Computed values

[GGA-PBEsol] silver aluminum sulfide (No. 156), biaxially strained by +1% in the (10-10) plane, cell otherwise fixed (remark: without LO-TO splitting): highest zone-center phonon frequency = 436 cm-1